{"formula": "ScTiIrNi(110) surface", "sg": "F-43m, No. 216", "case": "10.9 Å thick film", "xc": "DFT-HSE06", "E_vac − E_F [eV]": 3.85}